Computed values

Formula & Symmetry & System & Method & Remark & Result \\
\hline
TiW & R$\bar{3}$m & - & MS2 & - & density of states within about 0.2 eV of the Fermi level 1.437 states/eV per atom; mean Fermi velocity 3.827 10⁵ m/s \\
CGePbSn & P3m1 & (0001) biaxial strain, ε = +3% & PBEsol & doubtful & mean Fermi velocity 3.521 10⁵ m/s \\